Simulation summary

KBaMo6Se6 (P-6, hexagonal)
functional: HSE06 hybrid DFT
density of states within about 0.4 eV of the Fermi level: 0.198 states/eV per atom